r²SCAN gives BaY2ZnO5 (001) (Pnma) (BaO termination above Y) an out-of-plane displacement of outer barium atoms (positive away from the slab centre) of -0.07 Å and an out-of-plane displacement of outer oxygen atoms (positive away from the slab centre) of -0.04 Å.
r²SCAN+rVV10 gives Ru2Te3Se (Pm) an E_f of -0.31 eV per atom.
r²SCAN with HSE06 band edges predicts that a fluorine atom occupying an oxygen lattice site in tetragonal zircon bismuth vanadate (remark: further charges may be stable) has a transition level ε(+1/0) measured from the VBM of 2.76 eV and a donor ionization energy (+1/0) of 0.98 eV.
r²SCAN gives Co at infinite dilution in C11b tungsten disilicide (remark: it replaces W) a solution energy at the solubility limit of 1.96 eV, a volume change ΔV of -2.7 Å³ per solute atom and an impurity magnetic moment of 1.4 Bohr magnetons.
r²SCAN with HSE06 band edges predicts that interstitial S in TbSF (P4/nmm) (in the growth that favours it most) has a defect formation enthalpy with the Fermi energy at midgap of 3.77 eV.
r²SCAN+rVV10 with HSE06 band edges predicts that Te on Sb's site in RbSbS2 (P-1) (site 2i at 0.28 0.99 0.59) (remark: further charges may be stable) has a transition level ε(+1/-1) measured from the VBM of 1.36 eV and a transition level ε(+1/-1) measured down from the CBM of 1.33 eV.
HSE06 predicts that Ba5Si2N6 (010) (P2_12_12_1) (Ba termination above Ba, N and N, from the bulk band edges) (remark: The ionisation energy lies outside the usual range, so it may be wrong) has a CBM depth below vacuum of -0.77 eV.
HSE06 gives Ti on Hf's site next to a vacancy of Hf in HfSiO4 (I41/amd) (remark: the host may rearrange around Ti_Hf–v_Hf(+2); the host may rearrange around v_Hf(+2)) an E_bind (positive if bound) for (Ti_Hf-Va_Hf)^+2 formed from Ti_Hf^0 + Va_Hf^+2 of 0.71 eV.
r²SCAN with HSE06 band edges gives a vacant beryllium site in BeSiAsP (I2_12_12_1) (at the allowed chemical potentials that minimize its formation energy) (remark: further charges may be stable) a ΔEf(q = +2) with the Fermi energy at the VBM of 2.36 eV, a ΔEf(q = +1) with the Fermi energy at the VBM of 2.82 eV, a ΔEf(q = 0) with the Fermi energy at the VBM of 2.77 eV, a ΔEf(q = -1) with the Fermi energy at the VBM of 3.11 eV and a ΔEf(q = -2) with the Fermi energy at the VBM of 3.86 eV.
r²SCAN predicts that Hf3Ge (100) (P4_2/n) (Hf termination above Ge and Hf) has an isotropic surface stress f (tensile positive) of 1.4 N/m.
r²SCAN+rVV10 predicts that the (101) surface of Al2SnTe (I-42d) (ending in half a plane of Al over Te) has an out-of-plane displacement of outer aluminum atoms (positive away from the slab centre) of -0.85 Å.
r²SCAN+rVV10 with HSE06 band edges predicts that a vacant oxygen site in TaOI2 (C2/m) has an emission FWHM at 300 K for electron capture in charge state +2 of 0.41 eV.
r²SCAN+rVV10 gives Pr3TiSb5 (0001) (P6_3/mcm) (half a layer of TiSb2 termination above Pr3Sb3) a vacuum work function of 3.86 eV.
r²SCAN+rVV10 with HSE06 band edges predicts that a sulfur self-interstitial in antimony thiophosphate (P-1) has a transition level ε(+2/+1) measured from the VBM of 0.70 eV, a transition level ε(+2/+1) measured down from the CBM of 2.05 eV, a transition level ε(+1/0) measured from the VBM of 0.72 eV, a donor ionization energy (+1/0) of 2.03 eV, a transition level ε(0/-2) measured from the VBM of 1.80 eV and a transition level ε(0/-2) measured down from the CBM of 0.94 eV.
r²SCAN with HSE06 band edges predicts that a lutetium self-interstitial in strontium lutetium oxide (Pnma) (remark: further charges may be stable) has a zero-phonon line for hole capture in charge state +1 of 4.32 eV, a relaxation energy E_rel (hole capture, initial charge +1) of 1.14 eV, an emission peak energy for radiative hole capture in charge state +1 of 3.19 eV and a PL band width W(300 K) for hole capture by the +1 state of 0.62 eV.
HSE06 gives KPr(SO4)2 (011) (P-1) (K termination above O, from the bulk band edges) (remark: 4f levels left out) a CBM depth below vacuum of -0.18 eV.